We ran HSE06 on r2SCAN geometries on GaAlAs<sub>2</sub>:Cd (P-4m2, [Cd] = 6.8×10²⁰ cm⁻³, 6.25% of Al sites) (ordered-alloy model without spin-orbit coupling, periodic arrangement of neutral dopant atoms, undoped bulk r2SCAN cell dimensions) (remark: not checked against measurements) and found that its ε<sub>v</sub> − ε<sub>F</sub> for the undoped host with a jellium background at matched hole concentration is 0.200 eV.

We ran LAK on r2SCAN geometries on InAlP<sub>2</sub>:Be (P-4m2, [Be] = 6.8×10²⁰ cm⁻³, 6.25% of Al sites) (ordered-alloy model without spin-orbit coupling, periodic arrangement of neutral dopant atoms, undoped bulk r2SCAN cell dimensions) (remark: not checked against measurements) and found that its E<sub>F</sub> depth below E<sub>V</sub> (undoped host in the RBA, same hole density p) is 0.201 eV and its density of states at E<sub>F</sub> with the host bands unperturbed and E<sub>F</sub> shifted to give the same hole concentration is 7e+21 per eV per cm³.